DFT results

Compound & Symmetry & Theory & Result \\
\hline
K2NiF4-type Ba2ZrO4 & - & strained cells' levels (r2SCAN, without spin-orbit coupling) & CBM deformation potential E_def 2.3 eV \\
Pr4Re6O19 & I23 & r²SCAN & calculated density 9.06 g/cc; energy relative to competing phases -1 meV per atom; DOS at the Fermi level 0.10 per eV per atom \\
CrFeCo4Al2 & R-3m & r²SCAN & B_0 207 GPa \\
lanthanum tantalate (LaTaO4) & Pbcm & r2SCAN+rVV10 & maximum acousto-optic figure of merit M_2 for longitudinal waves 19.71 10⁻¹⁵ s³/kg; largest Brillouin scattering figure of merit n⁷p²/ρv 472.6 10⁻⁹ m² s/kg; mean refractive index change per unit pressure 2.69 10⁻³ per GPa; maximum stress-optic constant C 12.4 per TPa \\